First-principles data

Si, interstitial Y atom (Yᵢ), charge +2, spin 1/2, about C3v symmetry, nucleus: Si with 4 Si at 2.31 to 2.54 Å and 1 Y at 2.55 Å, 2.55 Å from the atom with the most spin | HSE (remark: the isotropic part lacks core polarization) | ²⁹Si principal hyperfine coupling constant (smallest in magnitude): -98.4 MHz | ²⁹Si hyperfine parameter A_2 (principal values ordered by magnitude): -98.4 MHz | largest-magnitude principal component of A(²⁹Si): -111 MHz